| crystal | symmetry | system | theory | average volume per atom [A^3/atom] |
|---|---|---|---|---|
| LaFeSi | P4/nmm, tetragonal | +0.5% uniaxial strain along [110] | GGA-PBEsol | 19.2 |
| Cs3YBr6 | Fm-3m | at 1.5 GPa | r²SCAN | 42.8 |